Simulation summary

formula & symmetry & system & method & remark & substitutional energy [eV] \\
\hline
Rb$_2$PbZnF$_6$ & Fm$\bar{3}$m, no. 225 & O dopant on a F site, substitution level 1/24 & PBEsol+D3(BJ) & doubtful: it includes the strain energy of another functional's geometry & 3.39 \\
Y$_2$IrRh$_3$Ge$_4$ & C222, no. 21 & Bi dopant on a Ge site (next to 1 Ge and 4 Rh), substitution level 1/12 & DFT (LDA) & doubtful: it includes the strain energy of another functional's geometry & 2.00 \\
Co$_7$Si & Fm$\bar{3}$m, no. 225 & Al dopant on a Si site, substitution level 1/4 & DFT (PBEsol) & - & 0.55 \\
LaCu$_2$Sb$_2$Se$_2$O$_4$ & Fmmm, no. 69 & Ni dopant on a Cu site, substitution level 1/6 & r2SCAN+rVV10 & - & 0.11 \\
ScAlN$_2$ & Pm, no. 6 & Ga dopant on an Al site (site 3 of 4), substitution level 1/8 & PET-MAD-S 1.6 (machine-learned potential) & - & 1.92 \\
WP2 & C2/m & Ta substituting for W, 1 in 12 & hybrid DFT (HSE06) & - & -0.81 \\
In$_5$N$_2$As$_3$ & Cm, no. 8 & S dopant on a N site, substitution level 1/6 & hybrid DFT (HSE06) & - & -1.88 \\
Ba6PtAs2 & P-1 & Pd substituting for Pt, 1 in 4 & DFT (r2SCAN) & - & 0.80 \\
Sr2Bi2O5 & Pnma & Ti substituting for Bi (site 2 of 2), 1 in 8 & SevenNet-l3i5 (machine-learned potential) & - & -4.22 \\
ScZn$_2$BiO$_6$ & R3, no. 146 & In dopant on a Zn site (site 2 of 2), substitution level 1/8 & PET-OMat-S+D3(BJ) (machine-learned potential) & - & -0.78 \\
chalcopyrite zinc tin arsenide & I$\bar{4}$2d, no. 122 & Fe dopant on a Zn site, substitution level 1/8 & SevenNet-0 (machine-learned potential) & - & 1.38 \\
CoPtSe4 & - & Ga substituting for Co in a sheet, 1 in 6 & SevenNet-l3i5 (machine-learned potential) & - & -0.62 \\
BeHfSi & P6$_3$/mmc, no. 194 & Ga dopant on a Si site, substitution level 1/24 & hybrid DFT (HSE06) & doubtful & 0.58 \\
Ba$_2$ZnNAs & P2$_1$/m, no. 11 & Cu dopant on a Zn site, substitution level 1/8 & SevenNet-0 (machine-learned potential) & - & 0.54 \\
Ti$_6$CoIn$_2$ & P$\bar{6}$2m, no. 189 & Pb dopant on an In site, substitution level 1/6 & DFT (PBEsol) & - & -0.01 \\
YPd$_3$S$_4$ & Pm$\bar{3}$n, no. 223 & P dopant on a S site, substitution level 1/16 & hybrid DFT (HSE06) & - & 0.57 \\
CsNaSb & I4/mmm, no. 139 & Bi dopant on a Sb site, substitution level 1/10 & hybrid DFT (HSE06) & - & 0.16 \\
Ag$_2$In$_2$SSe$_3$ & C2, no. 5 & Sb dopant on a S site, substitution level 1/4 & DFT (LDA) & doubtful: it includes the strain energy of another functional's geometry & 1.70 \\
PbCd$_3$Se$_2$Te$_2$ & Cm, no. 8 & As dopant on a Te site (next to 4 Cd), substitution level 1/8 & r2SCAN+rVV10 & - & 1.52 \\
Y2Sc3AlN6 & C2 & Hf substituting for Sc (site 2 of 3), 1 in 9 & r2SCAN+SOC & doubtful & -0.14 \\
niobium monosulfide & P$\bar{3}$m1, no. 164 & In dopant on a Nb site, substitution level 1/18 & DFT (r2SCAN) & - & 2.60 \\
platinum(II) sulfide & P4$_2$/m, no. 84 & Sb dopant on a Pt site (site 2 of 3), substitution level 1/16 & DFT (PBEsol) & - & 1.10 \\
Sc$_2$In$_3$AlN$_6$ & P31m, no. 157 & P dopant on a N site (next to 3 In and 1 Sc), substitution level 1/18 & DFT (r2SCAN) & - & 1.56 \\
RuAl$_2$ & I4/mmm, no. 139 & Pb dopant on a Ru site, substitution level 1/16 & r2SCAN+rVV10 & - & 5.87 \\
Ta$_5$NbRh$_2$ & P$\bar{4}$m2, no. 115 & W dopant on a Nb site, substitution level 1/4 & PET-OMat-S (machine-learned potential) & - & 0.40 \\
Ti$_2$W$_3$N$_5$ & P$\bar{6}$m2, no. 187 & O dopant on a N site (site 2 of 3), substitution level 1/20 & DFT (PBEsol) & - & -0.38 \\
C1 N3 Nb3 W1 & P3m1 & O_{N} center (site 1 of 3), 1-in-12 replacement & hybrid DFT (HSE06) & - & -1.38 \\
Hf2ZrTaS8 & P2/m & La substituting for Hf (site 1 of 2), 1 in 4 & rev-vdW-DF2 & doubtful: it includes the strain energy of another functional's geometry & 1.62 \\
Ba2Ag3GaAl4 & C222 & La substituting for Ba, 1 in 6 & r2SCAN+D3(BJ) & doubtful: it includes the strain energy of another functional's geometry & -0.82 \\
pentacopper silicide & Cm, no. 8 & Zn dopant on a Si site, substitution level 1/6 & DFT (PBEsol) & - & -0.02 \\
Ga$_3$AlP$_3$Sb & Amm2, no. 38 & Zn dopant on an Al site, substitution level 1/4 & DFT (PBEsol) & - & 0.54 \\
Ni$_2$PO$_5$ & Fddd, no. 70 & As dopant on a P site, substitution level 1/4 & hybrid DFT (HSE06) & doubtful: the cells may be in different spin or electronic states, so their differences needn't come from the stated change & 3.85 \\